{"compound": "cubic RhAl (rhodium aluminide)", "space_group": "#221", "system": "V dissolved, rich limits set by the pure elements or spontaneous vacancies, ignoring other compounds", "method": "optB86b-vdW on r2SCAN geometries", "remark": "the same calculation in r2SCAN missed its lab check; this route is in doubt", "equilibrium activation energy of diffusion by Rh vacancies, from its most stable site (Rh-rich) [eV]": 7.18, "equilibrium activation energy of diffusion by Rh vacancies, from its most stable site (Al-rich) [eV]": 3.31}
{"compound": "RhSi", "space_group": "Pnma", "system": "dissolved Ir, rich limits set by the pure elements or spontaneous vacancies, ignoring other compounds", "method": "optB86b-vdW on r2SCAN geometries", "remark": "the same calculation in r2SCAN missed its lab check", "equilibrium activation energy of diffusion by Rh vacancies, from its most stable site (Rh-rich) [eV]": 5.45, "equilibrium activation energy of diffusion by Rh vacancies, from its most stable site (Si-rich) [eV]": 3.88}